First-principles data

- Ca$_4$MgAl$_2$Si$_3$O$_{14}$ in #1: r²SCAN magnetization M 0.00 μ_B/atom
- Hg2GeTe4 in I-4: r2SCAN+D4 magnetization M 0.00 μ_B/atom
- CuIn$_5$S$_8$ (copper indium sulfide) in #216: r²SCAN magnetization M 0.00 μ_B/atom
- NaLiGa$_2$Si$_4$O$_{12}$ in #5: r²SCAN magnetization M 0.00 μ_B/atom